First-principles data

1. ordered Hf0.5Zr0.5C (P4/mmm): DFT (PBE) formation energy from the elements -0.97 eV atom⁻¹
2. HfSSe (Cm), ultrathin sheet, 1-layer: PBE+D3(BJ) ionisation energy 5.70 eV